First-principles data

Y4Al2O (I4/mmm, #139)
functional: DFT (r2SCAN)
absorption of a small sphere in water (400 to 700 nm): 24 μm²/μm³
absorption of a small sphere in water (700 to 1350 nm): 6.0 μm²/μm³